DFT results

- Pm-3m CsCl(110) on F-43m ZnS(100): r2SCAN+rVV10 with HSE06 band edges valence band offset E_v(film) − E_v(substrate) -1.66 eV, conduction band offset E_c(film) − E_c(substrate) 1.53 eV
- bcc W (100)/cubic YN (100) interface: r2SCAN+rVV10 shortest interfacial contact distance 2.13 Å, interface dipole 1.87 eV
- tetragonal CuAlSe2 (101) on cubic Si (100), lattice match 4: r2SCAN+rVV10 with HSE06 band edges valence band offset E_v(film) − E_v(substrate) -0.696 eV, conduction band offset E_c(film) − E_c(substrate) 0.498 eV
- monoclinic MoO2 (10-1)/hexagonal BN (0001) interface: r2SCAN+rVV10 (remark: this method failed a lab check: work of separation) work of separation per unit area 0.274 J m-2